{"compound": "ZrS2Br2", "space_group": "C2/m", "system": "two-dimensional crystal, 3 layers", "method": "r2SCAN+D3(BJ)", "energy of cleavage [J/m^2]": 0.24}
{"compound": "Sc3Rh2Al", "space_group": "P4/mmm", "system": "(110) surface, 6.8 Å film", "method": "HSE", "computed bandgap energy [eV]": 0.00}
{"compound": "W2TaS6", "space_group": "Cm", "system": "neutral sulfur vacancy (V_S) (site 4 of 6), 27-atom cell", "method": "rVV10", "mean density of states in a window of roughly ±0.4 eV centred on EF [states/eV per atom]": 0.392}
{"compound": "NiPt2Co", "space_group": "Pmm2", "system": "(110) facet, 4.3 Å film", "method": "GGA-PBEsol", "mean density of states in a window of roughly ±0.2 eV centred on EF [states/eV per atom]": 1.363, "spin polarization ratio near the Fermi energy [%]": -60.55, "maximum local spin moment [Bohr magnetons]": 2.031}
{"compound": "Ti2SiAsTe2", "space_group": "P-4m2", "method": "r2SCAN+D3(BJ)", "volume per atom [Å³ per atom]": 20.7}
{"compound": "rhombohedral trinickel carbide", "system": "tantalum dopant on a nickel site (Ta_Ni), 16.7% Ta", "method": "vdW-DF-C09", "remark": "doubtful: the average over energy may be far from the value at the Fermi level itself, and can even change the other way", "mean density of states in a window of roughly ±0.4 eV centred on EF [states/eV per atom]": 0.579}
{"compound": "RhZrMg2", "space_group": "I4/mmm", "method": "r²SCAN", "volume per atom [Å³ per atom]": 19.5}
{"compound": "Ni15Fe4Mn", "space_group": "P4/mmm", "method": "GGA-PBEsol", "bulk modulus B0 [GPa]": 220}
{"compound": "RbScS2", "space_group": "R-3m", "system": "(11-20) surface, 9.5 Å film", "method": "TASK", "E_vac − E_CBM [eV]": 1.63}
{"compound": "Rh5Ge2Si", "space_group": "Pbam", "method": "r²SCAN", "volume per atom [Å³ per atom]": 13.8}
{"compound": "ZrCo2Si2", "space_group": "I4/mmm", "system": "gold dopant on a cobalt site (Au_Co), 1 in 10", "method": "HSEsol", "mean density of states in a window of roughly ±0.4 eV centred on EF [states/eV per atom]": 0.325}
{"compound": "Pt3Rh8", "space_group": "C2/m", "system": "neutral rhodium vacancy (V_Rh) (site 2 of 4), 33-atom cell, Rh-rich", "method": "r²SCAN", "E_form [eV]": 1.24}
{"compound": "NiAs-type AlP", "space_group": "P63/mmc", "system": "Co substituting for Al, 1 in 18", "method": "SevenNet-l3i5 (machine-learned potential)", "substitution energy [eV]": 0.07}
{"compound": "Mg4STe3", "space_group": "Pmm2", "system": "P substituting for S, 1 in 4", "method": "HSE", "computed largest energy gap near the Fermi level [eV]": 1.590, "computed HOMO-LUMO energy gap ΔEHL [eV]": 0.971, "M_tot per cell [Bohr magnetons]": 1, "maximum local spin moment [Bohr magnetons]": 0.318}
{"compound": "Al2LaBaO6", "space_group": "Fm-3m", "system": "neutral oxygen vacancy (V_O), 40-atom cell", "method": "GGA-PBEsol", "mean density of states in a window of roughly ±0.4 eV centred on EF [states/eV per atom]": 0.499}
{"compound": "MgO8Cl2", "space_group": "P2_1/c", "system": "sulfur dopant on an oxygen site (S_O) (site 4 of 4), 1 in 32", "method": "TM", "remark": "doubtful: it includes the strain energy of another functional's geometry", "substitution energy [eV]": 2.72}